α-cristobalite SiO2(101) with 4.9 single silanols per nm², etch step (*O)SiF3 + HCl(g) + NH3(g) → *OH + NH3(g) + SiClF3(g) (HCl breaking the last Si-O back bond, with NH3 as the proton's relay; once the site has reacted with 2 HF), 1.63 nm² cell by HSE06-D3(BJ)//r2SCAN+rVV10 with a ωB97M-V cluster correction (remark: r2SCAN+rVV10 missed its lab check on barriers; a higher saddle may lie on the way; the saddle covers only a later part of the step; the saddle covers only part of the step) → reverse barrier from an intermediate 0.50 eV